Simulation summary

When a vanadium-for-Mg substitution in Mg2CdZnO4 (No. 121) is calculated with r2SCAN with HSE06 band edges (remark: further charges may be stable), the zero-phonon line for electron capture in charge state +3 is 1.77 eV.
When RbAlSiO4 (Pna21) (at 300 K) is calculated with DFT (r2SCAN), the intragranular κ_lat along the a axis (grain size 100 nm) is 1.1 W m⁻¹ K⁻¹ and the intragrain lattice thermal conductivity along c for a grain size of 100 nm is 2.1 W m⁻¹ K⁻¹.
We ran r2SCAN+SOC on In2S3 (Cmc21) and found that its thermopower S (undoped, a direction, 900 K) is -703 μV K⁻¹, its undoped thermopower at 900 K with ∇T along b is -346 μV K⁻¹ and its Sc (undoped, 900 K) is -824 μV K⁻¹.
We ran r2SCAN with HSE06 band edges on Va_W in double perovskite barium magnesium tungstate (No. 225) (optimal growth conditions for forming the defect) and found that its defect formation energy ΔHD,q (q = +3, EF = EV) is 1.48 eV, its defect formation energy ΔHD,q (q = +2, EF = EV) is 3.11 eV, its defect formation energy ΔHD,q (q = +1, EF = EV) is 4.78 eV and its defect formation energy ΔHD,q (q = -1, EF = EV) is 8.74 eV.
We ran r2SCAN+rVV10 on WMo3Te2Se2S4 (No. 156) and found that its C12 is 64.0 GPa and its C14 is 0.0 GPa.
We ran r2SCAN shifted to the HSE06 gap on AgZr(BO3)2 (No. 15) and found that its direct contribution to the absorption coefficient at 589 nm is 15 per μm.
When electron carriers in CaSb4Te7 (No. 164) is calculated with HSE06+SOC, the peak thermoelectric power factor per relaxation time at 300 K is 1.8 ×10¹⁰ W/(m K² s), the peak thermoelectric power factor per relaxation time at 600 K is 4.9 ×10¹⁰ W/(m K² s) and the peak thermoelectric power factor per relaxation time at 900 K is 13 ×10¹⁰ W/(m K² s).
We ran DFT (r2SCAN) on MgFeAlCr3O8 (No. 1) and found that its Curie-Weiss temperature θCW is -230 K.
When Fe_Te in Bi6TeO12 (No. 148) (optimal growth conditions for forming the defect) is calculated with r2SCAN+rVV10 with HSE06 band edges (remark: further charges may be stable), the defect formation energy ΔHD,q (q = -4, EF = EV) is 10.11 eV and the defect formation energy ΔHD,q (q = -5, EF = EV) is 12.01 eV.
When Cr2Pd9Zn (No. 123) is calculated with r2SCAN+SOC, the orbital moment μL of Cr for spins parallel to the c axis is 0.018 μB and the orbital moment per Cr atom (M ∥ a) is 0.019 μB.
When Ba_Sc in BaSc2Si3O10 (No. 11) (optimal growth conditions for forming the defect) is calculated with r2SCAN with HSE06 band edges (remark: further charges may be stable), the defect formation energy ΔHD,q (q = 0, EF = EV) is 2.91 eV and the defect formation energy ΔHD,q (q = -1, EF = EV) is 4.51 eV.
When Au-197 Mossbauer data on Y2PtAuGa4 (No. 38) is calculated with DFT (r2SCAN), the Au quadrupole splitting is 0.97 mm/s, the EFG Vzz (Au) is 8.93 ×10²¹ V/m² and the ηQ(Au) is 0.42.
When Y2Mo4O15 (No. 14) (at T = 300 K) is calculated with DFT (r2SCAN), the κL,a is 1.4 W m⁻¹ K⁻¹, the κL along b is 1.7 W m⁻¹ K⁻¹ and the κL along c is 1.3 W m⁻¹ K⁻¹.
When Sr2Au6Ge3 (P-62m) is calculated with DFT (r2SCAN), the C44 is 5.0 GPa.
When Bi_N in antiperovskite Ca3BiN (No. 221) is calculated with DD-RSH-CAM, the (0/+) CTL above the VBM is 0.00 eV and the (0/+) CTL below the CBM is 1.08 eV.
When MgPd4PtSb (No. 123) is calculated with DFT (r2SCAN), the EFG Vzz (Pt) is -13.0 ×10²¹ V/m² and the ηQ(Pt) is 0.00.
We ran r2SCAN+rVV10 on HgGa2Po4 (No. 82) and found that its EFG Vzz (Hg) is 0.38 ×10²¹ V/m², its ηQ(Hg) is 0.00, its magnitude of the Hg quadrupole coupling constant is 3.57 MHz and its position of the highest-frequency peak in the mercury NQR spectrum is 1.78 MHz.
When La3Mg3IrAu2 (P-62m) is calculated with DFT (r2SCAN), the EFG Vzz (Au) is 22.1 ×10²¹ V/m², the ηQ(Au) is 0.00, the magnitude of the Au quadrupole coupling constant is 292 MHz and the position of the highest-frequency peak in the gold NQR spectrum is 146 MHz.
We ran r2SCAN+U on Sr4Cr3O10 (No. 64) and found that its mean atomic volume is 11.9 Å³/atom.
We ran r2SCAN+SOC on Zr2Co3Cu4 (Fmmm) and found that its anisotropy constant K is 0.076 MJ/m³, its magnetic anisotropy ΔE is 0.019 meV per magnetic atom, its μ₀H_a is 0.55 T, its magnetic hardness parameter is 0.88 and its theoretical (BH)_max is 24 kJ/m³.
We ran r2SCAN+rVV10 with HSE06 band edges on P3121 BiPO4(0001) on R3m Sb2TeSe2(0001) (remark: this method missed its lab check) and found that its Ec(film) - Ec(substrate) is 1.97 eV.
We ran hybrid DFT (HSE06) on Va_Al in CuAu-ordered Ga0.5Al0.5As (remark: further charges may be stable) and found that its (+/3+) CTL above the VBM is 0.46 eV, its (+/3+) CTL below the CBM is 1.38 eV, its (−/+) CTL above the VBM is 0.65 eV and its (−/+) CTL below the CBM is 1.19 eV.
When Y2Ag3AuAl4 (No. 115) is calculated with DFT (r2SCAN), the EFG Vzz (Au) is -9.26 ×10²¹ V/m², the ηQ(Au) is 0.00, the magnitude of the Au quadrupole coupling constant is 122 MHz and the position of the highest-frequency peak in the gold NQR spectrum is 61.2 MHz.
We ran DFT (r2SCAN) on TiNbPtAl (Pmmm) and found that its EFG Vzz (Pt) is 21.2 ×10²¹ V/m² and its ηQ(Pt) is 0.63.